First-principles data

crystal; space group; theory; remark; result
BiAlSb2S6; R3m; r2SCAN+D3(BJ)-ATM; -; hole eff. mass (directional harmonic avg.) 1.254 m_e
LiCd2InSe2S2; Fmm2; r2SCAN+D3(BJ); -; hole eff. mass (directional harmonic avg.) 0.452 m_e
Al8P7As; P3m1; rMS-RPBEl; -; hole eff. mass (directional harmonic avg.) 0.436 m_e
CuInSiSe4; I-4; r²SCAN; doubtful; hole eff. mass (directional harmonic avg.) 0.444 m_e
Li2YScI8; C2/m; r2SCAN+D3(BJ); doubtful; hole eff. mass (directional harmonic avg.) 0.954 m_e
Sr2AuP; R3m; optB88-vdW; doubtful; hole eff. mass (directional harmonic avg.) 1.569 m_e
MgLi2SnTe4; I-4; rev-vdW-DF2; -; hole eff. mass (directional harmonic avg.) 0.397 m_e
Ba2HfO4; Pbam; GGA-PBEsol; -; "hole eff. mass (directional harmonic avg.) 1.343 m_e; G_Hill 44.33 GPa; polycrystalline Young's modulus (Hill) 116.9 GPa; Hill-averaged Poisson ratio 0.319; longitudinal wave velocity of the polycrystalline aggregate 4.720 km/s"
Si6C3Sn2Ge; Fmm2; HSE06; -; "hole eff. mass (directional harmonic avg.) 0.309 m_e; energy of mixing ΔE_mix (reference states: Si2CSn and Si2CGe, both in space group Fmm2) 0.995 meV per atom"
Rb2AuCuS2; C2/m; r²SCAN; doubtful; hole eff. mass (directional harmonic avg.) 0.478 m_e
ZrTi3N4O2; Cm; r2SCAN+rVV10; -; hole eff. mass (directional harmonic avg.) 0.361 m_e
Na2LiTaO4; Cm; v2-sregTM; doubtful; hole eff. mass (directional harmonic avg.) 1.713 m_e
Ca6SnO8; Fm-3m; MS1; doubtful; hole eff. mass (directional harmonic avg.) 2.987 m_e
Be2Cd2Se3S; Cm; r²SCAN; -; hole eff. mass (directional harmonic avg.) 0.411 m_e
ScInAlN3; P3m1; GGA-PBEsol; -; "hole eff. mass (directional harmonic avg.) 0.684 m_e; G_Hill 127.2 GPa; polycrystalline Young's modulus (Hill) 318.3 GPa; c11 405.1 GPa; c12 134.3 GPa"
ScTlSSe; P-6m2; GGA-PBEsol; -; "hole eff. mass (directional harmonic avg.) 0.267 m_e; G_Hill 29.89 GPa; polycrystalline Young's modulus (Hill) 75.54 GPa; c11 89.20 GPa; c12 31.06 GPa"